HSE06 predicts that AgCu4In in F-43m (remark: doubtful: it includes the strain energy of another functional's geometry) has a ΔE_f of -0.01 eV/atom.

HSE06 gives rhombohedral OsCsF6 in R-3 a theoretical bandgap energy of 3.71 eV.

PBEsol gives orthorhombic ScY2 in Cmcm a resistivity ρ at 300 K of 63.3 μΩ cm.

N12-SX gives cubic GaLiHf2 in Fm-3m an average DOS within approximately ±0.2 eV of the Fermi level of 0.369 states/eV per atom and a mean Fermi velocity ⟨v_F⟩ of 4.747 10⁵ m/s.

RS-DDH gives AlSb in F-43m (+2% uniaxial strain along [110]) a theoretical E_g (direct) of 1.785 eV. As measured, unstrained AlSb (F-43m) has a smallest direct gap of 2.15 eV.

PET-OMat-S (machine-learned potential) predicts that trigonal Co2Pd3Mg in P-3m1 has a ΔE_f of -0.11 eV/atom.

MACE-MPA-0 (machine-learned potential) predicts that orthorhombic Al2B3As3Sb2 in Imm2 (at a pressure of 8 GPa) (remark: without LO-TO splitting) has a highest optical phonon frequency at Γ of 531 cm-1.

PBE0-1/3 gives triclinic AsPO2F6 in P-1 (at a pressure of 4 GPa) a theoretical bandgap energy of 9.08 eV.